Computed values

With r2SCAN, we obtain for Ca2Ir2Al3(001) surface in C2/m, monoclinic (12.8 Å film) a surface energy of 1.31 J/m². Calculations on Ru5Pt4(001) surface in I4/mmm, tetragonal (5.7 Å film) with SevenNet-l3i5 (machine-learned potential) yield a surface energy of 2.12 J/m². With PBEsol, we obtain for Ca3VN3(001) surface in Cmcm, orthorhombic (5.0 Å film) a surface energy of 0.84 J/m². With PBEsol, we obtain for Y4Ru2Ag(10-11) surface in R-3m, rhombohedral (8.2 Å film) a surface energy of 1.18 J/m². With r2SCAN+D3(BJ)-ATM, we obtain for CuBO2(110) surface in I-42d, tetragonal (12.2 Å film) a surface energy of 0.72 J/m². With r2SCAN+SOC, we obtain for the (110) surface of Sc3Ru2Au in P4/mmm (9.2 Å film) (remark: doubtful: it includes the strain energy of another functional's geometry) a surface energy of 1.86 J/m². With HSE06, we obtain for BaPt2Sb2(110) surface in C2/m, monoclinic (4.8 Å film) (remark: doubtful: it includes the strain energy of another functional's geometry) a surface energy of 0.54 J/m². Calculations on Cr2Co(001) surface in I4/mmm, tetragonal (11.1 Å film) with HSE12 (remark: doubtful: it includes the strain energy of another functional's geometry) yield a surface energy of 3.89 J/m². Calculations on ordered Mg0.25Zn0.75O(110) surface in Cmcm, orthorhombic (11.0 Å film) with rigid-ion Morse (force field) yield a surface energy of 0.95 J/m². With r2SCAN, we obtain for TaMoN(101) surface in P4/nmm, tetragonal (5.7 Å film) a surface energy of 3.48 J/m². Calculations on Hf3Co2Zn3(10-10) surface in P-62m, hexagonal (5.8 Å film) with PBEsol yield a surface energy of 2.38 J/m². Calculations on CeSbTe(101) surface in P4/nmm, tetragonal (7.8 Å film) with r2SCAN yield a surface energy of 0.57 J/m². With LDA (VWN), we obtain for ordered Ba0.75Sr0.25(11-20) surface in P-6m2, hexagonal (8.6 Å film) (remark: doubtful: it includes the strain energy of another functional's geometry) a surface energy of 0.44 J/m². With PET-OMAD-S (machine-learned potential), we obtain for MoPd5(10-10) surface in P-62m, hexagonal (16.5 Å film) a surface energy of 1.93 J/m². Calculations on ordered In0.8Ga0.2N(100) surface in Imm2, orthorhombic (3.4 Å film) with SOGGA (remark: doubtful: it includes the strain energy of another functional's geometry) yield a surface energy of 1.24 J/m². Calculations on MgPbSSe(11-20) surface in P-6m2, hexagonal (8.0 Å film) with HSE06 yield a surface energy of 0.19 J/m². Calculations on HgPbO3(11-20) surface in R-3, rhombohedral (5.8 Å film) with PBEsol yield a surface energy of 0.58 J/m². Calculations on SrMg2Zn2In2(11-20) surface in R-3m, rhombohedral (6.9 Å film) with r2SCAN+D3(BJ)+SOC (remark: doubtful: it includes the strain energy of another functional's geometry) yield a surface energy of 0.88 J/m². Calculations on HfPd2Cu(100) surface in I4/mmm, tetragonal (9.8 Å film) with r2SCAN yield a surface energy of 2.13 J/m². Calculations on TaMoFe4(10-10) surface in P-3m1, trigonal (12.1 Å film) with PBEsol (remark: doubtful) yield a surface energy of 3.33 J/m². Calculations on InAl3As2Sb2(11-20) surface in P3m1, trigonal (4.2 Å film) with MACE-MPA-0 (machine-learned potential) yield a surface energy of 0.38 J/m². Calculations on Nb3N(100) surface in Pnma, orthorhombic (11.0 Å film) with r2SCAN yield a surface energy of 2.43 J/m². Calculations on MnFe4Ni5(110) surface in P4/m, tetragonal (11.7 Å film) with r2SCAN yield a surface energy of 2.62 J/m². Calculations on the (110) surface of CaMgYZn in P4mm (7.6 Å film) with LDA (remark: doubtful: it includes the strain energy of another functional's geometry) yield a surface energy of 0.90 J/m².